DFT results

We ran the study of adsorption in BEEF-vdW (on RPBE's structures) on the hexagonal NaPd₆As₄(101̄1) surface (space group P6̄m2) and found that its Bayesian error estimate for the CO adsorption energy (BEEF-vdW) is 0.12 eV.